## monoclinic Hg2Zn4S2TeSe3 (space group Cm, monoclinic)
DFT-PBEsol results
energy relative to the composition-weighted average of HgZn2SSe2 and HgZn2STe2 in their P3m1 forms: 0.789 meV atom⁻¹

## orthorhombic BiF2Cl (space group Cmcm, orthorhombic)
DFT-HSE06 results
calculated energy gap: 4.58 eV